DFT results

When an ordered monolayer of the amine C6H7N (R-NH2 → RNH2*, R = phenyl) on clean Cu<sub>2</sub>O(111) (4.84 molecules/nm², 3 per cell) is calculated with rev-vdW-DF2 (remark: not checked against measurements; a non-stoichiometric surface may be more stable; not every molecule is bonded to the surface; includes a rearrangement of the surface), the reaction energy per molecule (from the uncoated surface and the gas, negative if favourable) is -1.32 eV and the reaction energy per area (from the uncoated surface and the gas, negative if favourable) is -6.4 eV/nm².
We ran ωB97M-V//ωB97X-D3(BJ) on the gas-phase dissociative electron attachment e⁻ + GeH2(tBu) → GeH2⁻ + tBu (remark: not checked against measurements) and found that its thermochemical threshold energy at 0 K is 0.72 eV.
We ran r²SCAN ΔSCF on r²SCAN+rVV10 geometries on a C atom (bonded to H and 2 C; 3.0 Å above the adsorbate-free surface's top heavy atom) of intact adsorbed pyridine on TiSi<sub>2</sub>(001) (Strukturbericht C54, clean surface) (surface concentration Γ = 0.64 nm⁻²) (remark: its lab check passed, but had no case like this; the thin slab distorts; the surface is metastable, as it has a lower form) and found that its core-level C 1s binding energy (from the Fermi level, calibrated to one measured line) is 284.35 eV.
We ran r²SCAN on r²SCAN+rVV10 geometries on a C atom (in C4HF6; bonded to 3 F and C) of reacted hexafluorobutadiene (turned into C4HF6 (with H from the slab, on Ru)) on Ru(0001) slab with H adatoms in threefold fcc sites at full monolayer coverage (surface concentration Γ = 0.99 nm⁻²) (remark: other products may be lower) and found that its Bader charge of C (ground state) is 1.81 e, its Bader charge of C (with the core hole, counting its charge) is 0.83 e and its adsorbate's gain of Bader electrons with the core hole (which overstates the charge transfer) is 0.50.
When the gas-phase dissociative ionization e⁻ + Mn(MeCp)(CO)3 → Mn(MeCp)(CO)2⁺ + CO + 2 e⁻ is calculated with r²SCAN-D4//ωB97X-D3(BJ) (remark: the double hybrid and the other functionals disagree), the thermochemical threshold energy at 0 K is 9.46 eV.
We ran r²SCAN+rVV10 on polar orthorhombic (Pca21) ZrO<sub>2</sub> with In on 12.5% of the cation sites and compensating vacancies on 3.12% of the O sites (fully relaxed, one Zr<sub>28</sub>In<sub>4</sub>O<sub>62</sub> SQS, uniform switching through the tetragonal P4_2/nmc structure) (remark: this method missed its lab check; real films switch at far lower fields) and found that its intrinsic coercive field from the path's steepest slope (forward) is 9.4 MV/cm and its intrinsic coercive field from the path's steepest slope (backward) is 6.0 MV/cm.
When ScPt<sub>2</sub>In (No. 225) (r2SCAN-relaxed structure) is calculated with PBEsol + Boltzmann transport with a constant mean free path (remark: not checked against measurements; the lattice has imaginary phonons at 295 K in one or more functionals), the transverse orbital magnetoresistance Δρ/ρ (averaged over three axes, with field times mean free path at 100 T nm) is 1.2 %, the transverse orbital magnetoresistance Δρ/ρ (averaged over three axes, with field times mean free path at 1000 T nm) is 32 %, the longitudinal orbital magnetoresistance Δρ/ρ (averaged over three axes, with field times mean free path at 100 T nm) is 0.38 % and the longitudinal orbital magnetoresistance Δρ/ρ (averaged over three axes, with field times mean free path at 1000 T nm) is 9.0 %.
When 3C-SiC (F-43m) with Ga on 6.25% of the Si sites (3.0×10²¹ cm⁻³) (periodic array of neutral dopants, at the undoped r2SCAN lattice, no spin-orbit coupling) is calculated with LAK on r²SCAN geometries (remark: not checked against measurements), the Fermi level below the valence band edge (undoped host with as many holes in jellium) is 0.265 eV.
We ran transition-state theory on HSE06-D3(BJ)//r²SCAN+rVV10 on the reaction O-H* + Ru(C6H6)(chd) → O-Ru(C6H6)(chd·H)* (Ru(C6H6)(chd) = (benzene)(1,3-cyclohexadiene)ruthenium) on non-crystalline Al<sub>2</sub>O<sub>3</sub> with 7.2 surface OH groups per square nanometer (in-plane cell area 1.11 nm², pressure of the gas 10 Pa) (remark: r2SCAN+rVV10 missed its lab check on sticking probabilities; a lower path may exist; includes a surface proton's move; one patch of a glass that a learned potential made; other bonds change too; the slab has a lower form) and found that its Arrhenius activation energy of the reaction from the adsorbed state (250 °C) is 1.00 eV, its log10 of the rate constant of the reaction from the adsorbed state in s⁻¹ (250 °C) is 1.5 and its log10 of the forward rate per site in s⁻¹, ignoring the reverse reaction (250 °C) is -2.4.
We ran HSE06 on an adatom of Au on free-standing monolayer antimonene (buckled honeycomb) (remark: depends on the cell's size; not checked against measurements) and found that its formation energy when neutral (from fcc Au) is 1.39 eV.
We ran ωB97X-D3(BJ) on gaseous HCl and found that its dipole moment is 1.26 D.
When gaseous W(OH)3⁺ (singlet, cation of: trihydroxotungsten) is calculated with B2GP-PLYP-D3(BJ)//ωB97X-D3(BJ), the electronic energy of the triplet relative to the singlet is 0.40 eV.
When the reaction O-H* + Ru(EtCp)(dmpd) → O-Ru(EtCp)* + Hdmpd (Ru(EtCp)(dmpd) = (2,4-dimethylpentadienyl)(ethylcyclopentadienyl)ruthenium) at a full inhibitor layer of bis(dimethylamino)dimethylsilane (bound by SiMe2(NMe2)2 + H* → SiC4H12N* + C2H7N; 2.1 per nm²), less one molecule per cell, on non-crystalline SiO<sub>2</sub> with 4.1 surface OH groups per square nanometer (in-plane cell area 1.45 nm², pressure of the gas 10 Pa) is calculated with transition-state theory on r²SCAN+rVV10 (remark: not checked against measurements; from a constrained structure, not a true saddle; one patch of a glass that a learned potential made; the reference layer relaxed to a lower form; the slab has a lower form; with estimated vibrations), the log10 of the net rate per site in s⁻¹, ignoring competing reactions (150 °C) is -8.5, the log10 of the net rate per site in s⁻¹, ignoring competing reactions (250 °C) is -6.0 and the log10 of the net rate per site in s⁻¹, ignoring competing reactions (350 °C) is -4.6.
When Ruddlesden-Popper Sr2TiO4 with 1 Ca for Sr in 4 formula units (stress-free, space group Cm, the ideal Ruddlesden-Popper cell's axes a ≤ b) is calculated with LDA (remark: the same calculation in PBEsol on the r2SCAN+rVV10 structure missed its lab check), the optical permittivity along a is 5.15, the optical permittivity along b is 5.14 and the optical permittivity along c is 4.85.
When a Ga atom (bonded to 4 O; 3.12 Å from the defect) at an O vacancy (charge +2; the missing O was bonded to 1 In, 1 Ga and 1 Zn; nearest metals In at 1.9 Å, Zn at 2.0 Å, Ga at 2.5 Å, Ga at 3.1 Å and Ga at 3.3 Å) in amorphous InGaZnO<sub>4</sub> generated with a cooling rate of 270 K/ps is calculated with r2SCAN (remark: not checked against measurements; a learned potential made the glass; without the cell's charged background, about 0.2 eV higher per unit of positive charge; with the core hole its sign may differ), the initial-state Ga 1s binding-energy shift (relative to its element's mean in the defect-free film) is 0.07 eV and the initial-state Ga 1s binding-energy shift (relative to the same atom without the defect) is -0.06 eV.
We ran r2SCAN on single-layer GeSe with the SnS-type structure (paraelectric structure with the lattice parameters of the polar phase, at a biaxial strain of +1%) (remark: not checked against measurements) and found that its energy relative to the polar form is 787.56 meV per 4-atom cell.